Simulation summary

Within transition-state theory on HSE06-D3(BJ)//r2SCAN+rVV10, methoxytrimethylsilane adsorbed on amorphous Si$_{3}$N$_{4}$ with surface densities of 4.3 NH$_{2}$ and 4.3 NH per nm² (1.16 nm² cell) (remark: not checked against measurements; one patch of a glass that a learned potential made; the slab has a lower form) is found to have an Arrhenius E$_{des}$ for intact molecular desorption at 250 °C of 0.66 eV, a log10(k$_{des}$/s⁻¹) for molecular desorption at 150 °C of 9.4, a log10(k$_{des}$/s⁻¹) for molecular desorption at 250 °C of 11.0, a log10(k$_{des}$/s⁻¹) for molecular desorption at 350 °C of 12.0 and a log10(k$_{des}$/s⁻¹) for molecular desorption at 450 °C of 12.7.